LAK on r2SCAN geometries predicts that an O atom (bonded to 2 In and 2 Ga; 3.42 Å from the defect) at interstitial H (charge -1; as H on metal; nearest metals Zn at 1.6 Å, In at 1.8 Å, Zn at 3.0 Å, Ga at 3.2 Å and In at 3.3 Å) in amorphous InGaZnO₄ cooled from the melt at 270 K/ps (remark: such values missed their lab check; a learned potential made the glass; usually not the lowest form at this charge; includes a lasting rearrangement of the glass) has a ¹⁷O quadrupole coupling constant (C_Q) of -2.89 MHz.